Simulation summary

formula, space group, functional, surface energy per unit area [J m⁻²]
orthorhombic Nb3SnH (100), "Ama2, no. 40", r²SCAN, 1.91